Calculated properties

compound & space group & case & method & remark & magnetic moment per atom [μB per atom] \\
\hline
CsCl-type CoSi & Pm-3m & -1.5% biaxial strain in the (001) plane & PBEsol & - & 0.24 \\
Ta2ReS4Se2 & P3m1 & - & r2SCAN+D3(BJ) & doubtful: a missing or small moment may come from starting with too little spin, or none & 0.07 \\
hexagonal Zr$_{2}$CoAs$_{2}$ & P6$_{3}$/mmc, no. 194 & - & optB88-vdW+SOC & - & 0.11 \\
Fe2As2O7 & P21/c & - & PBEsol & - & 0.73 \\